PBEsol + defect scattering theory predicts that S in an interstitial position in tetragonal copper dialuminide (I4/mcm) (remark: not checked against measurements) has an orientationally averaged specific residual resistivity (dilute limit) of 12.2 μΩ cm per at.%.